- Pt5Pb3 [Cmmm]: DFT-HSE06 density of states N(E) averaged over approximately EF ± 0.2 eV 0.364 states/eV per atom
- GaNiPdTi [F-43m, No. 216]: HSE12s density of states N(E) averaged over approximately EF ± 0.2 eV 0.600 states/eV per atom, average band velocity magnitude at EF 4.092 10⁵ m/s
- RuB2 [Pmmn]: DFT-r2SCAN density of states N(E) averaged over approximately EF ± 0.2 eV 0.192 states/eV per atom, direction-averaged ωp 3.671 eV, (ρλ)_avg over directions 19.50 10⁻¹⁶ Ω m²
- Ag2CoNi3 [P2/m, No. 10], keeping the CoNi3Cu2 lattice: AM05 density of states N(E) averaged over approximately EF ± 0.2 eV 1.047 states/eV per atom, DOS spin polarization near EF -66.28 %, maximum local spin moment 1.554 Bohr magnetons